DFT results

Crystal & Space group & Case & Method & Remark & Magnetic moment per atom [Bohr magnetons per atom] & expt. \\
\hline
FeRhAl2 & Fm-3m & on the lattice of LiRhAl2 & DFT (PBEsol) & doubtful & 0.00 & - \\
Hf1 N2 V1 & #164 & - & AM05 & - & 0.24 & - \\
O6 Rb2 V1 W1 & #123 & - & r2SCAN meta-GGA & - & 0.00 & - \\
Cs1 H6 Mn1 Rb1 & #216 & on the lattice of CsKMnH6 & DFT (PBE) & - & 0.33 & - \\
H4MnO2BrCl & Cm & +0.5% uniaxial strain along [010] & DFT (PBE) & - & 0.56 & - \\
Hf1 O6 Ru1 Sr2 & #87 & - & r2SCAN+rVV10 & - & 0.20 & - \\
RuIr4Co3 & P2 & - & LAK & - & 1.21 & - \\
clinopyroxene CaCoSi2O6 & - & spins ferromagnetic & DFT (PBEsol) & - & 0.30 & - \\
Co1 Cs2 F6 Na1 & #225 & - & r2SCAN meta-GGA & - & 0.40 & - \\
Cr1 Nb1 S4 & #65 & -1% uniaxial strain along [001] & DFT (PBEsol) & - & 0.40 & - \\
Rb2Cr4O9 & P42/m & - & PBE+U & - & 0.53 & - \\
Cr3P2O8 & P21/c & - & r2SCAN meta-GGA & - & 0.31 & - \\
Mo1 S6 Sn2 & #12 & - & rev-vdW-DF2 & - & 0.08 & - \\
wolframite-type iron(II) tungstate & - & +2% uniaxial strain along [001] & r2SCAN meta-GGA & - & 0.67 & - \\
Cu1 In2 O6 Sn1 & #187 & on the lattice of CdIn2SnO6 & HSE06 hybrid DFT & - & 0.13 & - \\
chromium(III) oxide (Cr2O3) & #167 & at 5 GPa & DFT (PBE) & - & 0.00 & - \\
Fe2PtNi9 & P4/mmm & - & r2SCAN meta-GGA & - & 1.08 & - \\
As2 Cu1 Ni1 O7 & #4 & - & r2SCAN meta-GGA & - & 0.09 & - \\
GdScTe2 & R-3m & +0.8% uniaxial strain along [1-100] & DFT (PBEsol) & - & 1.69 & - \\
NaCl-type holmium arsenide & - & - & DFT (PBEsol) & - & 1.92 & - \\
Li8VO6 & R-3 & - & r2SCAN meta-GGA & - & 0.07 & - \\
Cu1 O2 Zn1 & #166 & at 12 GPa & r2SCAN+rVV10 & - & 0.25 & - \\
CaCu5-type YCo5 & - & +2.25% biaxial strain in the (0001) plane & r2SCAN meta-GGA & - & 1.33 & unstrained YCo5 (CaCu5 type, P6/mmm): saturation moment per atom = 1.37 μB (1.4 K) \\
MgCd2Mn3Te6 & P4/mmm & at 1 GPa & DFT (PBEsol) & - & 1.15 & - \\
Co & Fm-3m & +0.5% uniaxial strain along [111] & DFT (PBE) & - & 1.67 & unstrained Co (fcc, Fm-3m): saturation moment per atom = 1.7 μB (bulk phase value) \\
Fe1 Nb1 O6 Pb2 & #225 & spins ferromagnetic & DFT (PBEsol) & - & 0.10 & - \\
Cu1 Mn1 O6 Se2 & #14 & - & r2SCAN meta-GGA & - & 0.40 & - \\
Ir3 Mn4 Rh1 Si4 & #6 & - & DFT (PBE) & - & 1.17 & - \\
Ba2 O6 Ta1 Ti1 & #123 & on the lattice of Ba2HfTaO6 & DFT (PBE) & - & 0.06 & - \\
Be1 In2 V2 & #64 & - & DFT (PBE) & - & 0.00 & - \\
F4 Mg1 Ni1 & #65 & - & DFT (PBE) & - & 0.33 & - \\
Co1 Fe1 Mn1 Ni1 & #25 & - & DFT (PBEsol) & - & 0.00 & Co1 Fe1 Mn1 Ni1 (fcc, Fm-3m): saturation moment per atom = 0.19 μB (as-cast, not at 0 K) \\